When WSTe (space group R3m) is calculated with r2SCAN+rVV10 (remark: without LO-TO splitting), the highest optical phonon frequency at Γ is 397 cm⁻¹.

When MoMnB4 (space group Pmmm) is calculated with PET-OMat-S (machine-learned potential), the volume per atom is 8.3 Å³ per atom.

We ran DFT-PBEsol on In2TeS (space group Fmmm) (+1% biaxial strain in (001), no Poisson relaxation) and found that its total energy per atom referenced to zero strain is 1.208 meV atom⁻¹ and its mean biaxial stress (tension positive) is 0.693 GPa.

We ran PBEsol+D3 on MgNaF3 (space group Pnma) and found that its calculated direct band gap is 6.766 eV.